Simulation summary

Formula, Symmetry, Functional, Zr–neighbour distance averaged over the 8 closest atoms [Å]
Cr3V2ZrNb6, Cmmm, PBEsol, 2.802